First-principles data

Crystal & Symmetry & System & measured & Theory & Remark & Result \\
\hline
chalcopyrite ZnSiAs₂ & - & -3% isotropic strain within the (100) plane & - & mBJ & - & average electron effective mass 0.38 mₑ \\
Rb₂CoSe₂ & Ibam, orthorhombic & using the Cs₂CoSe₂ cell parameters & - & PBE & - & total DOS at the Fermi energy 0.858 states/eV per atom; spin polarization near the Fermi level -100 %; maximum local spin moment 2.275 μ_B \\
CoNiGe2 & Pmc21 & on the lattice of PdNiGe2 & - & r²SCAN & - & density of electronic states g(E) within roughly 0.2 eV on either side of the Fermi level 0.348 states/eV per atom \\
HfZr3Se8 & C2/m & +5.4% shear strain between [100] and [010] & - & PBE & - & density of electronic states g(E) within roughly 0.4 eV on either side of the Fermi level 0.307 states/eV per atom; elastic strain energy 10.56 meV per atom; shear stress component 2.674 GPa \\
In₄PAs₃ & I-42m, tetragonal & - & - & mBJ & - & m_h* (harmonic average over directions) 0.115 mₑ \\
LuLaTe₆ & - & sheet, in-plane ε_xx = ε_yy = -2.4% & - & PET-OMAD-S (machine-learned potential) & - & elastic strain energy 15.78 meV per atom; average in-plane stress σ_2D (+ tensile, − compressive) -4.827 N/m \\
Mn3Cr3O8 & R-3m & - & - & PBEsol & not the ground state & density of electronic states g(E) within roughly 0.4 eV on either side of the Fermi level 0.214 states/eV per atom; spin polarization near the Fermi level 74.19 %; maximum local spin moment 4.487 μ_B \\
Mg₅ZnO₆ & P31m, trigonal & shear strain of +2.25% between the [11-20] and [0001] directions & - & PBEsol & - & average electron effective mass 0.31 mₑ \\
MgHgS₂ & R3m, rhombohedral & +3% isotropic strain within the (0001) plane & - & HSE06@PBE & - & calculated VBM–CBM gap 1.5 eV \\
PbSnSSe & Pmm2, orthorhombic & shear strain of +4.5% between the [010] and [100] directions & - & SevenNet-l3i5 (machine-learned potential) & - & minimum optical phonon frequency ω_min at the Γ point (imaginary modes negative) -28.37 cm-1 \\
Li₂PNbS₆ & R3, rhombohedral & under uniaxial strain of +2% in the [1-100] direction, other dimensions fixed & - & PBE+D3(BJ) & doubtful & m_h* (harmonic average over directions) 1.617 mₑ \\
cubic Li₃Bi & Fm-3m, cubic & uniaxial strain ε = -2.25% along [111] & - & PBEsol & - & atomic volume 18 A^3/atom \\
Nb₄BCO₂ & P-3m1, trigonal & - & - & SevenNet-0 (machine-learned potential) & - & E_f -1.1 eV/atom \\
Fe2Pt3Ni3 & Cmmm & -1.5% uniaxial strain along [010] & - & PBE & - & unit-cell parameter a 7.627 Å; length of lattice vector b 7.493 Å; c lattice constant 3.667 Å; crystal density 13.84 g/cm³; nearest-neighbor distance averaged over all atoms 2.595 Å; minimum distance from Pt to its nearest neighbors 2.623 Å \\
IrCu₂Al₃ & Cmmm, orthorhombic & - & - & r²SCAN & - & density of electronic states g(E) within roughly 0.2 eV on either side of the Fermi level 0.228 states/eV per atom \\
Sr₂MgB₂S₆ & C2/m, monoclinic & - & - & PBEsol & - & average distance from the S site to its first coordination shell 1.811 Å \\
4H-SiC & P63mc & +0.5% biaxial strain in the (10-10) plane & unstrained SiC (3C, F-43m): smallest direct gap 6.0 eV (298 K) & PBE+D3(BJ) & - & calculated direct gap E_g,dir 3.323 eV \\
TaSrSe₂ & P-6m2, hexagonal & - & - & PET-OMAD-S (machine-learned potential) & without LO-TO splitting & highest-frequency Γ mode without LO–TO splitting 254 cm-1 \\
CuCrGeO₄ & P6₂22, hexagonal & - & - & r²SCAN & - & net magnetization 0.4 μ_B/atom \\
TlSe-type InGaSe₂ & I4/mcm, tetragonal & -4.5% isotropic strain within the (100) plane & - & r²SCAN & - & elastic strain energy 25.96 meV per atom; average in-plane stress (σ_xx + σ_yy)/2 (tensile > 0) -3.670 GPa \\
Co₃In₂S₂ & R-3m, rhombohedral & shear strain of +0.75% between the [0001] and [11-20] directions & - & BLYP & - & density of electronic states g(E) within roughly 0.2 eV on either side of the Fermi level 0.888 states/eV per atom; elastic strain energy 0.105 meV per atom; shear stress component 0.255 GPa \\
orthorhombic NiSi & Pnma, orthorhombic & - & - & LAK & - & total DOS at the Fermi energy 0.220 states/eV per atom \\
MgCd5S6 & Cm & - & - & B3LYP+D3(BJ) & - & calculated direct gap E_g,dir 2.679 eV \\
SnVS₃Se & P3m1, trigonal & pressure: 6 GPa & - & LDA & - & atomic volume 17 A^3/atom \\
fcc CrH₂ & - & - & - & PBE & not the ground state & bulk modulus B_0 171 GPa \\
FePSe₃ & C2/m, monoclinic & using the FePS₃ cell parameters & - & rev-vdW-DF2 & doubtful & nearest-neighbor distance averaged over all atoms 2.270 Å; average distance from the Se site to its first coordination shell 2.265 Å \\
GeBiSbTe₄ & - & sheet, uniaxial strain ε_yy = +4%, y in-plane and ⊥ shortest lattice vector & - & PBE & - & average electron effective mass 0.14 mₑ \\
brannerite-type CdV₂O₆ & C2/m, monoclinic & +3% isotropic strain within the (010) plane & - & PBEsol & - & largest V–ligand distance in the first coordination shell 1.842 Å; perpendicular strain ε_⊥ along the (010) normal -1.805 % \\
Sn₂ZnS₂Se & P3m1, trigonal & - & - & GW (G₀W₀@PBE) & - & calculated VBM–CBM gap 2.2 eV \\
CuAu-ordered Ga2AsP & P-4m2 & - & - & PET-OMat-S+D3(BJ) (machine-learned potential) & - & minimum optical phonon frequency ω_min at the Γ point (imaginary modes negative) 81.74 cm-1 \\
M'-type LuTaO₄ & - & uniaxial strain ε = +1% along [010] & - & PBEsol & - & largest Lu–ligand distance in the first coordination shell 2.541 Å; mean transverse strain ε_trans -0.189 % \\
Al2AsBi & P3m1 & - & - & PBEsol & - & atomic volume 27 A^3/atom \\